DFT results

Compound & Symmetry & System & Functional & Remark & Result \\
\hline
Na2TlSbO4 & I-42m & - & LAK & - & hole mass (harmonic mean over directions) 2.162 m_e \\
orthorhombic Ti$_3$Pb$_2$CaO$_9$ & Cmmm & at p = 4.5 GPa & DFT (PBEsol) & - & hole mass (harmonic mean over directions) 0.598 m_e \\
BaSiF6 & R-3 & on the lattice of SrSiF6 & optPBE-vdW & doubtful & hole mass (harmonic mean over directions) 3.229 m_e \\
rhombohedral RhRbSe$_2$ & R$\bar{3}$m & - & r2SCAN meta-GGA & - & hole mass (harmonic mean over directions) 1.123 m_e; shear modulus (Hill average) 31.68 GPa; Young's modulus (Hill average) 80.52 GPa; elastic constant C11 122.7 GPa; elastic constant C12 36.79 GPa \\
C7H8N4O & P21 & - & r2SCAN+rVV10 & - & hole mass (harmonic mean over directions) 2.677 m_e \\
double perovskite NbAlSr$_2$O$_6$ & - & under uniaxial strain of +1.2% in the [111] direction & GLLB-SC & doubtful & hole mass (harmonic mean over directions) 1.421 m_e \\
potassium gold chloride KAuCl4 & C2/c & in the unit cell of RbAuCl4 & DFT (PBEsol) & - & hole mass (harmonic mean over directions) 2.949 m_e \\
orthorhombic AlGa$_4$AsP$_4$ & Imm2 & - & DFT (PBEsol) & - & hole mass (harmonic mean over directions) 0.222 m_e \\
orthorhombic TiBr$_2$I$_2$ & Cmmm & - & SCAN & - & hole mass (harmonic mean over directions) 1.560 m_e \\
trigonal ordered Sc$_{0.5}$In$_{0.5}$N & P3m1 & under uniaxial strain of -1.2% in the [0001] direction & r2SCAN+rVV10 & - & hole mass (harmonic mean over directions) 0.595 m_e \\
triclinic C$_{20}$H$_{28}$S$_4$ & P$\bar{1}$ & - & r2SCAN+D3(BJ) & doubtful: the cell isn't fully relaxed & hole mass (harmonic mean over directions) 1.669 m_e \\
trigonal HgCa$_2$O$_3$ & P$\bar{3}$m1 & - & mBEEF & doubtful & hole mass (harmonic mean over directions) 0.886 m_e \\